{"compound": "Si2N2O", "space_group": "Cmc21", "system": "vacancy of O, charge +1, spin 1/2, about Cs symmetry, nucleus: Si with 3 N at 1.69 to 1.70 Å, with the most spin, mean of 2 alike", "method": "PBEsol on HSE06 geometries", "remark": "this charge is never the stable one", "integrated spin magnetization in the atom's Voronoi volume [electrons]": 0.286}
{"compound": "beta-Si3N4", "space_group": "P6_3/m, no. 176", "system": "point defect Mn_Si, charge 0, spin 3/2, about Cs symmetry, nucleus: Si with 4 N at 1.69 to 1.74 Å, 2.97 Å from the atom with the most spin, mean of 2 alike", "method": "PBEsol on HSE06 geometries", "integrated spin magnetization in the atom's Voronoi volume [electrons]": 0.023}
{"compound": "o-HfO2", "space_group": "Pca2_1, no. 29", "system": "point defect Al_Hf, charge 0, spin 1/2, about C1 symmetry, nucleus: Hf with 7 O at 2.01 to 2.36 Å, 2.36 Å from the atom with the most spin", "method": "r2SCAN on HSE06 geometries", "remark": "a lower, rearranged state exists; the electron may be partly the host's own", "integrated spin magnetization in the atom's Voronoi volume [electrons]": -0.007}
{"compound": "4H-SiC", "space_group": "P6_3mc, no. 186", "system": "point defect Co_Si, 4H polytype, charge 0, spin 1/2, on the hexagonal site of Si, about Cs symmetry, nucleus: Si with 4 C at 1.88 to 1.89 Å, 3.12 Å from the atom with the most spin, mean of 3 alike", "method": "DD-PBE0 on HSE06 geometries", "remark": "may be spin-contaminated", "integrated spin magnetization in the atom's Voronoi volume [electrons]": 0.014}
{"compound": "diamond cubic Si", "space_group": "Fd-3m", "system": "In on Si's site next to interstitial Si, charge 0, spin 1/2, about Cs symmetry, nucleus: Si with 5 Si at 2.33 to 2.56 Å, 2.56 Å from the atom with the most spin, mean of 2 alike", "method": "DD-PBE0 on HSE06 geometries", "remark": "probably depends on the cell's size", "integrated spin magnetization in the atom's Voronoi volume [electrons]": 0.026}
{"compound": "ordered Hf0.5Zr0.5O2", "space_group": "Pc, no. 7", "system": "point defect Ti_Hf, polar orthorhombic phase, Hf and Zr in alternate (001) planes, charge +2, spin 1, about C1 symmetry, nucleus: Ti with 7 O at 1.90 to 2.21 Å, part of the defect, 2.21 Å from the atom with the most spin", "method": "DD-PBE0 on HSE06 geometries", "remark": "a lower, rearranged state exists", "integrated spin magnetization in the atom's Voronoi volume [electrons]": -0.056}
{"compound": "hexagonal La2O3", "space_group": "P-3m1", "system": "vacancy of O next to a vacancy of O, charge -2, spin 1, on the O site with 6 La at a mean 2.73 Å and the O site with 4 La at a mean 2.39 Å, about Cs symmetry, nucleus: La with 5 O at 2.35 to 2.88 Å, 3.81 Å from the atom with the most spin, mean of 2 alike", "method": "DD-PBE0 on HSE06 geometries", "integrated spin magnetization in the atom's Voronoi volume [electrons]": 0.170}
{"compound": "diamond-cubic Ge", "space_group": "Fd-3m, no. 227", "system": "V_Ge–F_i, at the measured lattice, charge -2, spin 1/2, about C1 symmetry, nucleus: Ge with 4 Ge at 2.46 to 2.54 Å, 5.61 Å from the atom with the most spin", "method": "PBEsol on HSE06 geometries", "remark": "probably depends on the cell's size; sensitive to the k-mesh", "integrated spin magnetization in the atom's Voronoi volume [electrons]": 0.052}
{"compound": "zinc blende Si0.5Ge0.5", "space_group": "F-43m, no. 216", "system": "V_Ge–F_i, an ordered alloy, charge -2, spin 1/2, about Cs symmetry, nucleus: Si with 4 Ge at 2.40 to 2.42 Å, 6.27 Å from the atom with the most spin, mean of 2 alike", "method": "HSE06", "integrated spin magnetization in the atom's Voronoi volume [electrons]": 0.017, "PAW-sphere s spin population of the atom [electrons]": 0.002, "net p-electron spin within the atom's projector augmented-wave sphere [electrons]": 0.006}
{"compound": "HfSiO4", "space_group": "I41/amd", "system": "vacancy of Hf, charge -3, spin 1/2, about Cs symmetry, nucleus: O with 1 Si at 1.61 Å and 2 Hf at 2.13 to 2.30 Å, 2.74 Å from the atom with the most spin, mean of 2 alike", "method": "r2SCAN on HSE06 geometries", "remark": "this charge is never the stable one", "integrated spin magnetization in the atom's Voronoi volume [electrons]": 0.027}
{"compound": "zinc blende InP", "system": "point defect V_P, charge +2, spin 1/2, about C3v symmetry, nucleus: P with 4 In at 2.51 to 2.59 Å, 5.05 Å from the atom with the most spin, mean of 3 alike", "method": "DD-PBE0 on HSE06 geometries", "remark": "this charge is never the stable one", "integrated spin magnetization in the atom's Voronoi volume [electrons]": 0.017}
{"compound": "α-quartz SiO2", "system": "F_O–H_i, charge -1, spin 1/2, about C1 symmetry, nucleus: F with 1 Si at 1.68 Å, part of the defect, 2.79 Å from the atom with the most spin", "method": "r2SCAN on HSE06 geometries", "remark": "this charge is never the stable one", "integrated spin magnetization in the atom's Voronoi volume [electrons]": 0.041}
{"compound": "anatase (TiO2)", "system": "point defect Fe_Ti, charge +1, spin 3/2, about D2d symmetry, nucleus: Ti with 6 O at 1.91 to 2.01 Å, 3.8 Å from the atom with the most spin, mean of 4 alike", "method": "r2SCAN on HSE06 geometries", "remark": "a lower, rearranged state exists", "integrated spin magnetization in the atom's Voronoi volume [electrons]": 0.004}